Bi3SbSeTe5 in R3m, at a pressure of 0.5 GPa
functional: mTASK
calculated electronic band gap: 0.89 eV

Cs2NaNF6 in Fm-3m
functional: HSE06
lattice constant a: 8.619 Å
mass per unit volume: 4.324 g/cm3
average nearest-neighbor distance: 2.135 Å
smallest first-neighbour distance of cesium: 3.066 Å
longest Cs bond length in the first coordination shell: 3.066 Å

YMn3Al3GaO12 in R-3, 120° magnetic order
functional: HISS
calculated lowest direct bandgap: 5.481 eV
maximum local spin moment: 3.345 μB
relative total energy (ferromagnetic start = 0): -6.443 meV per Mn atom

Ni3GeSe4 in Pc
functional: HSE06
DOS near EF (about ±0.4 eV): 0.515 states/eV per atom

Cs2HI in P4/mbm
functional: PET-OMAD-S+D3(BJ) (machine-learned potential)
volume: 37.3 Å³ per atom

C16H10HgN4O2 in P-1, at 3 GPa
functional: rVV10
electron effective mass: 0.69 m_e

Sb2S2Se in R-3m
functional: r²SCAN+D3(BJ)
electron effective mass: 0.20 m_e

Al3Se3S in R-3m
functional: TM
E_form: -0.75 eV per atom

SrCo2B2 in Fddd
functional: PET-OMat-S (machine-learned potential)
remark: without LO-TO splitting
highest-frequency Γ mode without LO–TO splitting: 657 cm^-1

TiSe2 in P6_3mc, biaxial ε∥ = -3%, (0001) plane
functional: r²SCAN+D3(BJ)
lattice constant a: 3.430 Å
lattice constant c: 12.50 Å
mass per unit volume: 5.366 g/cm3
average nearest-neighbor distance: 2.525 Å
smallest first-neighbour distance of selenium: 2.524 Å
longest Se bond length in the first coordination shell: 2.528 Å
observed: unstrained TiSe2 (hexagonal, P-3m1): density = 5.26 g/cm³

ramsdellite TiO2, uniaxial strain ε = +2.4% along [001]
functional: WC
calculated lowest direct bandgap: 2.649 eV
observed: unstrained TiO2 (anatase, I41/amd): smallest direct gap = 3.5 eV

Fr2NiH4 in I4/mmm
functional: M06-SX
volume: 24.3 Å³ per atom